DFT results

Ge3Si (space group R3m) was studied in DFT-PBE, where its ΔEf equals 0.02 eV atom⁻¹. Within rev-vdW-DF2, ordered Sn0.4Ge0.6Se (space group C2/m) (+1% equibiaxial strain in (001)) is found to have a strain energy per atom of 1.661 meV atom⁻¹ and an avg. in-plane stress (+ = tension) of 1.038 GPa. Within Stillinger-Weber (force field), Cd4Hg2SeTe5 (space group P3m1) is found to have a G_VRH of 19.09 GPa, a polycrystalline Young's modulus (Hill) of 50.06 GPa, an elastic tensor component C11 of 71.86 GPa, an elastic tensor component C12 of 31.42 GPa, an elastic tensor component C13 of 29.06 GPa and an elastic tensor component C33 of 74.53 GPa. Within DFT-PBEsol, tetragonal CsAuCl3 perovskite (+2.4% [001] uniaxial strain) (remark: doubtful) is found to have an average high-frequency dielectric constant of 11.94 and a n_avg (long-wavelength limit, mean over directions) of 3.455. Within DFT-r2SCAN, InGaNAs (space group P3m1) is found to have a D(E) averaged from about 0.2 eV below to about 0.2 eV above EF of 0.117 states/eV per atom. Within DFT-PBE, CoPd (space group R-3m) is found to have a Drude ħω_p (c-axis component) of 5.987 eV, a direction-averaged ρλ of 6.548 10⁻¹⁶ Ω m², a basal-plane ρλ of 5.979 10⁻¹⁶ Ω m² and a ρλ product along [001] of 8.088 10⁻¹⁶ Ω m². Within PET-OMat-S (machine-learned potential), TiTaGeSi3 (space group C222) is found to have a volume of 14.9 A^3/atom. Pb3SeTe2 (space group P-6m2) (on the lattice of Ca3SeTe2) was studied in DFT-PBEsol, where its calculated direct band gap equals 0.339 eV.